[r²SCAN] Rh2Pt3Cu (P4/mmm): nearest-neighbour Pt–Cu distance = 2.65 Å, nearest-neighbour Rh–Pt distance = 2.74 Å
[r²SCAN] Ba2Pt3SbO12 (R-3m): nearest-neighbour Pt–O distance = 1.94 Å, nearest-neighbour Sb–O distance = 1.98 Å, nearest-neighbour Ba–O distance = 2.92 Å
[r²SCAN] PdU₂S₄ (No. 43): nearest-neighbour Pd–S distance = 2.39 Å, nearest-neighbour U–S distance = 2.76 Å
[r²SCAN] CaNb(PO4)2 (C2/m): nearest-neighbour P–O distance = 1.49 Å, nearest-neighbour Nb–O distance = 1.96 Å, nearest-neighbour Ca–O distance = 2.33 Å
[r²SCAN] La₂CuIn (No. 123): nearest-neighbour La–Cu distance = 3.17 Å, nearest-neighbour La–In distance = 3.43 Å
[r²SCAN+rVV10] Ce₂GeAt₂ (No. 164): nearest-neighbour Ce–Ge distance = 3.04 Å, nearest-neighbour Ce–At distance = 3.35 Å
[r²SCAN] Nb₂WCr (No. 123): nearest-neighbour Nb–Cr distance = 2.72 Å, nearest-neighbour Nb–W distance = 2.77 Å
[r²SCAN] ScNi2B2C (I4/mmm): nearest-neighbour B–C distance = 1.48 Å, nearest-neighbour Ni–B distance = 2.05 Å, nearest-neighbour Sc–C distance = 2.38 Å